{"compound": "Y2Rh2Zn", "space_group": "Immm", "method": "r2SCAN", "bare intraband plasma frequency ħω_p [eV]": 4.22, "lowest of the three principal unscreened plasma energies [eV]": 3.60, "energy of the lowest plasmon mode [eV]": 12.22, "solar absorptance α_s (opaque) [%]": 45, "visible transmittance T_vis at a film thickness of 10 nm [%]": 32, "width of the photon-energy range with hyperbolic dispersion [eV]": 0.00}
{"compound": "YCuMgSe3", "space_group": "Cmcm", "method": "r2SCAN", "average QTAIM atomic volume of Y [Å³]": 14.8, "average QTAIM atomic volume of Cu [Å³]": 14.1, "average QTAIM atomic volume of Mg [Å³]": 7.0, "average QTAIM atomic volume of Se [Å³]": 31.8}